Computed values

## P replacing Ti at the (113) twin boundary in C54-phase TiSi2, occupying the Ti site 0.5 Å away from the GB plane, solute areal density 1/(0.72 nm²), shortest axis a, longest axis c
r²SCAN results
remark: not checked against measurements; the solute relaxes over 1 Å off that site
solute binding energy relative to a substitutional site in bulk TiSi2, negative if bound: -1.89 eV